{"formula": "third transition state in the aqueous cleavage of the Si-P bond of SiF3-PH2 (a cluster model of phosphorus-doped silicon) by HF", "case": "3 further explicit waters, etchant at 1 mol/L, associative path; at this point: Si-O forms", "xc": "B3LYP-D4/C-PCM", "Si–P(leaving group) distance [angstrom]": 2.434, "magnitude of the imaginary wavenumber [cm^-1]": 71, "internuclear distance of the nascent Si–O bond [angstrom]": 3.259, "entering group–reaction centre–leaving group angle [deg]": 82}
{"formula": "third transition state in the aqueous cleavage of the Si-P bond of SiH2(OH)-PH2 (a cluster model of phosphorus-doped silicon) by water (helped by H3PO4)", "case": "3 further explicit waters, etchant at 1 mol/L, associative path; at this point: Si-P breaks and 4 H transfers", "xc": "B3LYP-D4/C-PCM", "Si–P(leaving group) distance [angstrom]": 2.852, "magnitude of the imaginary wavenumber [cm^-1]": 61}